First-principles data

formula, symmetry, theory, elastic stiffness constant C33 [GPa], elastic stiffness constant C44 [GPa], VRH Poisson's ratio, v_L (polycrystal) [km/s], v_t (polycrystal) [km/s], elastic-constant Debye temperature T_D [K]
GaAg2PdY4, R-3m, GGA-PBEsol, 136.7, 31.19, 0.321, 4.223, 2.171, 257.6